1. gas-phase ion-pair formation e⁻ + RuMe(CO) → RuMe⁻ + CO⁺ + e⁻: B2GP-PLYP-D3(BJ)//ωB97X-D3(BJ) (remark: not checked against measurements) thermochemical reaction threshold ΔE(0 K) 15.71 eV
2. gas-phase ion-pair formation e⁻ + Ta(iPr)Cl4 → Ta(iPr)Cl3⁺ (rearranged) + Cl⁻ + e⁻: r2SCAN-D4//ωB97X-D3(BJ) (remark: not checked against measurements) thermochemical reaction threshold ΔE(0 K) 6.82 eV
3. reaction MoOBr₄(g) + e⁻ → MoBr₄⁺(g) + O⁻(g) + e⁻: CCSD(T)//ωB97X-D3(BJ) (remark: not checked against measurements; some of this molecule's thresholds have a large triples correction) thermochemical reaction threshold ΔE(0 K) 11.72 eV
4. the gas-phase dissociative electron attachment e⁻ + SiH2Ph → SiHPh + H⁻: ωB97M-V//ωB97X-D3(BJ) (remark: not checked against measurements) thermochemical reaction threshold ΔE(0 K) 1.91 eV
5. gas-phase DEA reaction SiH₂(CO) + e⁻ → SiH(CO) + H⁻: ωB97M-V//ωB97X-D3(BJ) (remark: not checked against measurements) thermochemical reaction threshold ΔE(0 K) 2.20 eV
6. gas-phase dissociative electron attachment e⁻ + SnH3(NHMe) → SnH2(NHMe) + H⁻: r2SCAN-D4//ωB97X-D3(BJ) (remark: not checked against measurements) thermochemical reaction threshold ΔE(0 K) 2.18 eV
7. reaction HfH₃(SH)(g) + e⁻ → HfH₂(SH)⁺(g) + H⁻(g) + e⁻: CCSD(T)//ωB97X-D3(BJ) (remark: not checked against measurements) thermochemical reaction threshold ΔE(0 K) 9.77 eV
8. gas-phase dissociative ionization e⁻ + TeH(iPr) → Te(iPr) + H⁺ + 2 e⁻: r2SCAN-D4//ωB97X-D3(BJ) (remark: not checked against measurements; a structure keeps a stray imaginary mode) thermochemical reaction threshold ΔE(0 K) 16.28 eV
9. electron-impact cracking of AsHBr gas to AsBr⁺ + H + 2e⁻: B2GP-PLYP-D3(BJ)//ωB97X-D3(BJ) (remark: not checked against measurements) thermochemical reaction threshold ΔE(0 K) 11.36 eV
10. gas-phase DEA reaction ZrFCl + e⁻ → ZrF + Cl⁻: ωB97M-V//ωB97X-D3(BJ) (remark: not checked against measurements; a ground state's spin is unsure) thermochemical reaction threshold ΔE(0 K) 1.53 eV
11. the gas-phase dissociative ionization e⁻ + SiMe2(SMe) → SiMe(SMe) + CH3⁺ + 2 e⁻: CCSD(T)//ωB97X-D3(BJ) (remark: not checked against measurements) thermochemical reaction threshold ΔE(0 K) 11.92 eV
12. Cl atom elimination from FeCl₃ upon gas-phase electron capture to leave the FeCl₂⁻ anion: CCSD(T)//ωB97X-D3(BJ) (remark: not checked against measurements) thermochemical reaction threshold ΔE(0 K) 0.48 eV
13. gas-phase dissociative electron attachment e⁻ + MoCp2F2 → MoCp2F + F⁻: r2SCAN-D4//ωB97X-D3(BJ) (remark: not checked against measurements) thermochemical reaction threshold ΔE(0 K) 0.85 eV
14. reaction NiCl₂(NH₃)(g) + e⁻ → NiCl(NH₃)⁺(g) + Cl⁻(g) + e⁻: B2GP-PLYP-D3(BJ)//ωB97X-D3(BJ) (remark: not checked against measurements) thermochemical reaction threshold ΔE(0 K) 7.60 eV
15. gas-phase ion-pair formation e⁻ + BCl(NMe2) → B(NMe2)⁺ + Cl⁻ + e⁻: B2GP-PLYP-D3(BJ)//ωB97X-D3(BJ) (remark: not checked against measurements) thermochemical reaction threshold ΔE(0 K) 8.48 eV
16. the gas-phase dissociative electron attachment e⁻ + YCl2 → YCl + Cl⁻: r2SCAN-D4//ωB97X-D3(BJ) (remark: not checked against measurements) thermochemical reaction threshold ΔE(0 K) 1.81 eV
17. electron-impact cracking of CuClBr gas to CuBr⁺ + Cl + 2e⁻: PBE0-D3(BJ)//ωB97X-D3(BJ) (remark: not checked against measurements; the double hybrid and the other functionals disagree) thermochemical reaction threshold ΔE(0 K) 12.22 eV
18. gas-phase dissociative electron attachment e⁻ + GeMe(NH2)3 → Ge(NH2)3 + CH3⁻: PBE0-D3(BJ)//ωB97X-D3(BJ) (remark: not checked against measurements) thermochemical reaction threshold ΔE(0 K) 3.28 eV
19. the gas-phase dissociative ionization e⁻ + Si(O)H → SiH + O⁺ + 2 e⁻: B2GP-PLYP-D3(BJ)//ωB97X-D3(BJ) (remark: not checked against measurements) thermochemical reaction threshold ΔE(0 K) 19.66 eV
20. gas-phase dissociative ionization e⁻ + Si(NMe2)(OEt) → Si(OEt) + NMe2⁺ + 2 e⁻: PBE0-D3(BJ)//ωB97X-D3(BJ) (remark: not checked against measurements; a ground state's spin is unsure; the ion is taken intact, though it has a lower isomer) thermochemical reaction threshold ΔE(0 K) 12.49 eV
21. the gas-phase dissociative ionization e⁻ + InMe2(OtBu) → InMe2 + OtBu⁺ (rearranged) + 2 e⁻: B2GP-PLYP-D3(BJ)//ωB97X-D3(BJ) (remark: not checked against measurements) thermochemical reaction threshold ΔE(0 K) 9.36 eV
22. gas-phase dissociative electron attachment e⁻ + Si(nPr)(OMe)2 → Si(OMe)2 + nPr⁻: ωB97M-V//ωB97X-D3(BJ) (remark: not checked against measurements) thermochemical reaction threshold ΔE(0 K) 1.48 eV
23. H atom elimination from SiH(NSi₂H₆) upon gas-phase electron capture to leave the Si(NSi₂H₆)⁻ anion: ωB97M-V//ωB97X-D3(BJ) (remark: not checked against measurements) thermochemical reaction threshold ΔE(0 K) 2.46 eV
24. gas-phase dissociative ionization e⁻ + AsH2Et → AsH2⁺ + C2H5 + 2 e⁻: B2GP-PLYP-D3(BJ)//ωB97X-D3(BJ) (remark: not checked against measurements) thermochemical reaction threshold ΔE(0 K) 11.86 eV